Computed values

| Compound | Space group | Case | Theory | Solution energy of Cl on the C site [eV] | ΔH_sol(Cl on C site) at saturation [eV] | Volume change per Cl atom substituting for C [Å³] |
|---|---|---|---|---|---|---|
| tantalum vanadium carbide Ta2V3C4 | C2/m | Cl at infinite dilution | r2SCAN | 1.24 | 3.55 | 9.9 |
| titanium vanadium carbide TiV2C | Cmcm | Cl at infinite dilution | r2SCAN | -0.65 | 2.13 | 7.2 |
| zirconium niobium carbide Zr5NbC6 | C2/m | Cl at infinite dilution | r2SCAN | -0.50 | 2.19 | 10.6 |